Simulation summary

hexagonal Al3 C3 Gd1 (P63/mmc, no. 194), neutral C vacancy (5-fold site), supercell of 42 atoms
functional: GGA-PBEsol
average outward displacement of the defect's nearest neighbors: 0.033 angstrom
maximum displacement of a host atom from its unrelaxed position: 0.150 angstrom

rhombohedral Cd3 S2 Te3 Zn2 (R3m, no. 160)
functional: GGA-PBEsol
min. optical phonon freq. at Γ (imag. as negative): 21.40 cm^-1

triclinic As4 P2 Sr3 Tl6 (P-1, no. 2)
functional: GGA-PBEsol
ΔE_mix vs. R-3m SrTl2As2 and R-3m SrTl2P2: 1.911 meV per atom

CaV2O6 (C2/m), Ga substituting for V, 1 in 6
functional: PBEsol+U
net spin magnetic moment per cell: 2 μ_B
largest local spin magnetic moment μ_spin: 1.134 μ_B